Calculated properties

amorphous Al₂O₃ with 7.2 OH/nm², reaction Mo(CO)6 → Mo(CO)5* + CO at a full inhibitor layer of trichloro(propyl)silane (bound by Si(nPr)Cl3 + H* → SiC3H7Cl2* + HCl; 2.7 per nm²), 1.11 nm² cell / HSE06-D3(BJ)//r²SCAN+rVV10 (remark: not checked against measurements; a higher saddle may lie on the way; one patch of a glass that a learned potential made; the slab has a lower form) / ETS relative to the separated reactants: 2.90 eV / barrier height measured from the adsorbed state: 3.68 eV
gaseous [AlH2(OMe)]2 / PBE0-D3(BJ) / Al-H bond distance, center to ligand: 1.586 Å / Al-O bond distance, center to ligand: 1.846 Å / intrinsic atomic orbital charge on the central Al: 0.93 e / central-atom Al charge from Bader charge analysis: 2.37 e / distance between the two central atoms: 2.797 Å